MACE-MPA-0 (machine-learned potential) run on Zr6Sc2SO (Fm-3m) finished: transverse speed of sound in a polycrystal = 2.913 km/s, elastic Debye temperature = 351.7 K
DFT (PBEsol) run on MgSc2Mn (P4/mmm), (110) surface, 8.9 Å film finished: mean distance to the nearest neighbour = 2.682 Å, distance between the film's outermost nuclei = 6.944 Å, shortest distance between two atoms = 2.490 Å
PET-OMAD-S+D3(BJ) (machine-learned potential) run on Cd6S4TeSe (C2) (remark: doubtful: the cell and its end members may not have kept one structure) finished: energy of mixing from Cd3S2Se and Cd3S2Te in the C2/c structure = 2.089 meV/atom
DFT (PBEsol) run on Sn2In4Au3 (I-4m2) (remark: doubtful) finished: density of states within about 0.4 eV of the Fermi level = 0.371 states/eV per atom
WC run on Ag3NbSe2Te2 (Cmm2), neutral Nb-on-Te antisite, 32-atom cell finished: net spin moment of the cell = 3 μB, largest spin moment on one atom = 2.198 μB
r2SCAN+D3(BJ) run on WLiRbO4(1 0 0) surface (I-4), 8.6 Å film finished: surface energy = 0.43 J/m²
DFT (PBEsol) run on ZnCuLaMg(1 1 0) surface (F-43m), 4.9 Å film finished: work function = 2.96 eV
r2SCAN meta-GGA run on ordered BiSbS0.5Te2.5, sheet finished: electron affinity = 4.41 eV
r2SCAN+D3(BJ) run on Ga6Te3SeS2 (Cm), aluminum incorporated on the gallium sublattice (site 4 of 6), 1 in 18 finished: substitution energy = -0.08 eV
DFT (PBEsol) run on AlV4MgC2(11-20) surface (P-6m2), 4.4 Å film finished: work function = 3.93 eV
r2SCAN+rVV10 run on Pd6FeHf (P63/mmc), cobalt incorporated on the palladium sublattice (site 2 of 2), 1 in 24 finished: density of states within about 0.4 eV of the Fermi level = 0.457 states/eV per atom, spin polarisation near the Fermi level = -31.11 %, net spin moment of the cell = 18.8 μB, largest spin moment on one atom = 3.670 μB
r2SCAN meta-GGA run on tetragonal palladium oxide, nitrogen incorporated on the oxygen sublattice, 1 in 16 finished: lattice constant a = 3.042 Å, lattice constant c = 5.380 Å, mean distance from the doped site to its 4 nearest neighbours = 1.966 Å, change in volume per atom = -0.509 %
DFT (PBEsol) run on MnGeO3 (Cmcm), neutral Ge vacancy, 30-atom cell, from the pure elements (remark: not the ground state; doubtful: two programs disagree under PBEsol) finished: formation energy = 1.39 eV
MS-PBEl run on BaMgZn2Ga2 (P-3m1), (11-20) surface, 8.8 Å film finished: work function = 3.32 eV
DFT (PBEsol) run on Hf4NiSn (P4/mcc) finished: lowest optical phonon at the zone centre (negative if imaginary) = 54.84 cm⁻¹
MACE-MPA-0 (machine-learned potential) run on IrRu2(10-10) surface (P-3m1), 9.4 Å film finished: surface energy = 2.80 J/m²
HSE06 hybrid DFT run on SnIn2Ti5 (I4/mmm), neutral tin vacancy, 40-atom cell finished: density of states within about 0.4 eV of the Fermi level = 0.725 states/eV per atom
M05-2X run on 2H-SnS2 (P-3m1), Be substituting for Sn, 1 in 9 finished: calculated widest gap near the Fermi level = 1.471 eV, calculated gap between filled and empty levels = 0.000 eV, net spin moment of the cell = 2 μB, largest spin moment on one atom = 0.249 μB [expt.: undoped SnS2 (P-3m1): band gap 2.17 eV]
PET-OMat-S (machine-learned potential) run on Zn2Au2Mg3 (Cmmm), neutral hydrogen interstitial, 28-atom cell, from the pure elements finished: formation energy = 0.55 eV
HISS+SOC run on BiZrHf(0 0 1) surface (Pnma), 14.2 Å film finished: work function = 3.44 eV
r2SCAN meta-GGA run on Fe3Ru5Co2Ni4 (Amm2) finished: density of states within about 0.4 eV of the Fermi level = 1.128 states/eV per atom, spin polarisation near the Fermi level = -6.87 %, largest spin moment on one atom = 3.031 μB
vdW-DF2 run on GaAg4Au (Amm2), neutral gold vacancy, 36-atom cell, from the pure elements (remark: doubtful: it includes the strain energy of another functional's geometry) finished: formation energy = -0.31 eV
HSE06 hybrid DFT run on wolframite-type MgMoO4 (P2/c), (110) surface, 10.9 Å film finished: mean distance to the nearest neighbour = 1.817 Å, distance between the film's outermost nuclei = 11.21 Å, shortest distance between two atoms = 1.714 Å
r2SCAN meta-GGA run on Zn4Cu5Ag (P4/mmm), magnesium incorporated on the silver sublattice, 1 in 4 (remark: doubtful: the k-mesh, or the interpolation on it, may be too coarse) finished: lattice constant a = 2.866 Å, lattice constant c = 15.63 Å, mean distance from the doped site to its 14 nearest neighbours = 2.840 Å
DFT (PBEsol) run on Ti2HfN3 (P4/nmm), neutral hafnium vacancy, 48-atom cell, from the pure elements finished: formation energy = 2.91 eV
optB88-vdW run on Nb2IrSi2 (P4/mbm) finished: density of states within about 0.2 eV of the Fermi level = 0.856 states/eV per atom
HSE06 hybrid DFT run on anatase (titanium dioxide), selenium incorporated on the oxygen sublattice, 1 in 20 finished: lattice constant c = 9.613 Å, mean distance from the doped site to its 3 nearest neighbours = 2.409 Å, change in volume per atom = 5.842 %
r2SCAN+SOC run on IrTi3(0 1 0) surface (Immm), 8.8 Å film finished: calculated band gap = 0.00 eV [expt.: bulk IrTi3 (A15, Pm-3n): band gap 0 eV (a metal, no gap)]
MS0 run on Hf3Te2 (I4/mmm), Re substituting for Hf (10-fold site), 1 in 15 (remark: doubtful: it includes the strain energy of another functional's geometry) finished: substitution energy = 0.53 eV
r2SCAN meta-GGA run on MgCa3O8 (R-3) finished: formation energy = -2.06 eV per atom
r2SCAN+SOC run on Ru2CaC2(1 0 0) surface (I4/mmm), 7.5 Å film finished: density of states within about 0.2 eV of the Fermi level = 0.315 states/eV per atom
r2SCAN meta-GGA run on Ti2PbCaO6 (P4mm), neutral calcium-on-titanium antisite (site 2 of 2), 40-atom cell finished: mean outward shift of the defect site's first shell of neighbours = 0.210 Å, largest shift of a host atom = 0.287 Å